Calculated properties

According to r2SCAN, orthorhombic Sr₂PtSi₃ in #69 has a DOS at EF with SOC of 0.35 per eV per atom.
According to r2SCAN, hexagonal Sr₂Mg₆Zn₃ in #189 has a CIELAB lightness L* of 88, a CIELAB a* (+ red, − green) of 7, a b* coordinate in CIELAB colour space of 8 and a CIE 1976 a,b chroma of 11.
At the r2SCAN+rVV10 level, monoclinic Tl₂PuGeSe₄ in #10 shows a ΔHf of -0.82 eV atom⁻¹.
According to r2SCAN, Ni8Rh6Zn in P-1 has a local magnetic moment on Zn of -0.03 μB.